| Crystal | Symmetry | Method | Result |
|---|---|---|---|
| CdPuCl$_6$ (cadmium plutonium chloride) | C2/m, monoclinic | r2SCAN+rVV10 | magnetisation 0.21 T |
| K4CdF6 | R-3c | r2SCAN | hole mass (in the ab plane) 13 m_e; hole mass (along c) 11 m_e |
| Ce-Zn compound CeZn$_3$ | Pnma, orthorhombic | r2SCAN | bulk modulus 62 GPa |
| Mg$_6$Ni$_{16}$Si$_7$ (magnesium nickel silicide) | Fm$\bar{3}$m, cubic | r2SCAN | unscreened plasma energy of free electrons 2.42 eV; lowest plasmon 19.93 eV; plasmonic quality −ε1/ε2 at 633 nm 0.57; sunlight absorbed by an opaque piece 37 %; daylight through a 10 nm film 31 %; mean interband ε2 from 800 to 2500 nm 51 |
| Y$_6$C$_2$PS$_3$ | C2/m, monoclinic | r2SCAN | resistivity times mean free path along worst axis 38.2 ×10⁻¹⁶ Ω m² |
| Y-Ni-Al compound Y$_4$Ni$_4$Al | C2/m, monoclinic | r2SCAN | field gradient Vzz (Al) 2.13 ×10²¹ V/m²; field gradient's asymmetry (Al) 0.60; quadrupole coupling size (Al) 7.56 MHz; highest NQR line (Al) 2.14 MHz |
| Na4Ag | I41/a | r2SCAN | reflectance (450 nm) 76 %; reflectance (550 nm) 85 %; reflectance (633 nm) 88 %; reflectance (650 nm) 88 % |
| CaPd2As2 | P4/nmm | r2SCAN | formation energy -0.78 eV/atom |
| NaMg3Al6Si6O18(BO3)3(OH)4 | R3m | r2SCAN | bulk over shear modulus 1.57; longitudinal sound speed 8.86 km/s; transverse sound speed 5.20 km/s; mean sound speed 5.76 km/s; Debye temperature 802 K; minimum lattice thermal conductivity 2.3 W/(m K) |
| Zr3Rh4Cu | Pmmm | r2SCAN | colour CIELAB (L*) 77; colour CIELAB (a*) -1; colour CIELAB (b*) 1; colour CIELAB (C*) 1 |
| BaMg$_2$AgGe (barium magnesium silver germanide) | I4mm, tetragonal | r2SCAN | mean Bader charge (Ba) 1.23 e; mean Bader charge (Mg) 1.39 e; mean Bader charge (Ag) -1.72 e; mean Bader charge (Ge) -2.28 e |
| Hf-Ta-Mn-Ru compound HfTaMnRu | P4mm, tetragonal | r2SCAN | plasma frequency 3.50 eV; rms Fermi velocity 5.94 ×10⁵ m/s; resistivity times mean free path 26.1 ×10⁻¹⁶ Ω m²; lowest plasma frequency 3.12 eV; highest plasma frequency 3.67 eV; resistivity times mean free path along best axis 24.2 ×10⁻¹⁶ Ω m² |